First-principles data

an NMR calculation (GIPAW in r2SCAN-L, calibrated on measured shifts) gives CaZrV₂O₈ [I-4m2] (element: O) a mean ¹⁷O isotropic chemical shift of 598 ppm. GIPAW in r2SCAN-L, on the structure from r2SCAN gives Lu2Sn2O7 [Fd-3m] (element: O) a mean ¹⁷O isotropic chemical shift of 190 ppm and a largest ¹⁷O shielding span Ω of 25 ppm.